When MgBaOS (space group P63mc, No. 186) is calculated with hybrid DFT (HSE06), the ΔEf is -2.28 eV/atom. When TaHf3S6Te2 (space group C2/m, No. 12) is calculated with rVV10, the ΔEf is -1.29 eV/atom. When Ru2LiSi (space group Fm-3m, No. 225) is calculated with DFT (r2SCAN), the ΔEf is -0.34 eV/atom. When ZnCoEr (space group Imma, No. 74) is calculated with DFT (PBEsol), the ΔEf is -0.24 eV/atom. When Pt4SO3 (space group I-42m, No. 121) is calculated with RPA@r2SCAN, the ΔEf is -0.35 eV/atom. When SnPdZr (space group P63/mmc, No. 194) is calculated with DFT (PBEsol), the ΔEf is -0.75 eV/atom. When Ca2CrMoO8 (space group I-4m2) is calculated with r2SCAN+rVV10 (remark: doubtful: it includes the strain energy of another functional's geometry), the ΔEf is -2.64 eV/atom. We ran PBEsol+SOC on InPt2Sc (space group P4/mmm, No. 123) and found that its ΔEf is -0.85 eV/atom. We ran r2SCAN+SOC on W3Ta2Nb (space group P-3m1, No. 164) and found that its ΔEf is -0.06 eV/atom. We ran PET-OMAD-S (machine-learned potential) on In7P2AsSb4 (space group R3m) and found that its ΔEf is -0.09 eV/atom. We ran DFT-LDA on Y3Au2 (space group Cmmm) (remark: doubtful: it includes the strain energy of another functional's geometry) and found that its ΔEf is -0.64 eV/atom. We ran r2SCAN+rVV10 on AlNi4Sc (space group Cmmm, No. 65) (remark: doubtful: it includes the strain energy of another functional's geometry) and found that its ΔEf is -0.48 eV/atom.